Calculated properties

compound, symmetry, system, method, a-axis lattice constant [Å], lattice parameter c [Å], average bond length at the dopant site (2 nearest neighbors) [Å], volume change per atom [%]
Ag3NO3Se, R3c, "Co substituting for Ag, 1 in 12", r²SCAN, 8.497, 11.29, 1.951, -2.355